Computed values

ZnSnO3 (space group P2/c), -3% biaxial strain in the (001) plane, other dimensions held
functional: DFT (PBE)
mean distance to the nearest neighbour: 2.004 Å
shortest distance from Zn to its first shell of neighbours: 1.968 Å
longest distance from Zn to its first shell of neighbours: 2.361 Å

Al2NiRu (space group #123), +3% [100]/[001] shear strain
functional: DFT (PBE)
mean distance to the nearest neighbour: 2.532 Å
shortest distance from Al to its first shell of neighbours: 2.529 Å
longest distance from Al to its first shell of neighbours: 3.002 Å